Computed values

compound & space group & system & theory & remark & spin density integrated over the atom's Voronoi cell [electrons] \\
\hline
diamond cubic silicon & Fd$\bar{3}$m & carbon at an interstitial site complexed with substitutional sulfur, charge +1, spin 1/2, about Cs symmetry, nucleus: Si with 1 S at 2.26 Å and 3 Si at 2.32 to 2.38 Å, 3.25 Å from the atom with the most spin, mean of 2 alike & PBEsol on HSE06 geometries & another electronic state than HSE06's & 0.013 \\